First-principles data

We ran r²SCAN on Li<sub>2</sub>ZnTiO<sub>4</sub> (I-4, #82) and found that its maximum electromechanical coupling coefficient k_t² is 1.6 %, its maximum longitudinal piezoelectric strain coefficient is 3.7 pC/N, its largest e<sub>33</sub> over all crystal orientations is 0.42 C/m², its largest thin-film transverse piezoelectric coefficient e31,f is 0.41 C/m², its largest g<sub>33</sub> over all crystal orientations is 54.1 mV m/N and its largest ratio of the squared effective piezoelectric coefficient e<sub>31</sub>,f to the absolute permittivity is 2.3 GPa. We ran r²SCAN on TiPN<sub>3</sub> (Cc, #9) and found that its maximum electromechanical coupling coefficient k_t² is 1.0 %, its maximum longitudinal piezoelectric strain coefficient is 5.9 pC/N, its largest e<sub>33</sub> over all crystal orientations is 0.68 C/m², its largest thin-film transverse piezoelectric coefficient e31,f is 0.98 C/m², its largest g<sub>33</sub> over all crystal orientations is 53.9 mV m/N and its largest ratio of the squared effective piezoelectric coefficient e<sub>31</sub>,f to the absolute permittivity is 8.4 GPa.